Calculated properties

Crystal; Case; Method; Remark; ²⁹Si Fermi contact term [MHz]; Anisotropic HF interaction constant b for ²⁹Si (defined by A∥ = a + 2b) [MHz]
4H-SiC; complex of a C monovacancy and a Si monovacancy, 4H polytype, charge -3, spin 1/2, on the hexagonal site of C and the quasi-cubic site of Si, about Cs symmetry, nucleus: Si with 3 C at 1.87 to 1.90 Å, with the most spin; DD-PBE0 on HSE06 geometries; the isotropic part lacks core polarization; -394; -47.6
c-Si; substitutional Cu dopant, charge 0, spin 1/2, about Cs symmetry, nucleus: Si with 3 Si at 2.34 to 2.37 Å and 1 Cu at 2.37 Å, with the most spin, mean of 2 alike; HSE06; "not the lowest state that a search found; not HSE06's ground state; may be spin-contaminated; sensitive to the k-mesh; rough, as it's sensitive to the k-mesh; the isotropic part lacks core polarization"; -115; -27.7
β-Si3N4; Ti at an interstitial site, charge 0, spin 1, about Ci symmetry, nucleus: Si with 4 N at 1.74 to 1.76 Å, 2.71 Å from the atom with the most spin, mean of 2 alike; PBEsol on HSE06 geometries; "this charge is never the stable one; the isotropic part lacks core polarization"; 8.29; 0.73